DFT results

According to r²SCAN+rVV10, ScTeI (Pmmn) has an energy cost of exfoliation per unit area (ΔE_exf) of 14.8 meV Å⁻², an energy cost per atom of exfoliating a layer of 59 meV/atom and a monolayer IP of 5.49 eV.

According to r²SCAN+rVV10, SbTe2 (Cmce) has an energy cost of exfoliation per unit area (ΔE_exf) of 20.3 meV Å⁻², an energy cost per atom of exfoliating a layer of 105 meV/atom, an interlayer binding energy without relaxation of the isolated layer of 30.4 meV Å⁻², a N(EF) of the monolayer of 0.63 per eV per atom and a monolayer WF of 5.19 eV.

At the r²SCAN+rVV10 level, SnTe2Se (Cmcm) shows an energy cost of exfoliation per unit area (ΔE_exf) of 22.4 meV Å⁻², an energy cost per atom of exfoliating a layer of 49 meV/atom, a N(EF) of the monolayer of 0.29 per eV per atom, a monolayer band overlap of 0.58 eV and a monolayer WF of 5.04 eV.

According to r²SCAN+rVV10, CrTi3S8 (R-3m) has an energy cost of exfoliation per unit area (ΔE_exf) of 18.6 meV Å⁻², an energy cost per atom of exfoliating a layer of 61 meV/atom, an exfoliation energy relative to a lower-energy bulk stacking of 21.5 meV Å⁻², a N(EF) of the monolayer of 0.21 per eV per atom and a monolayer WF of 6.50 eV.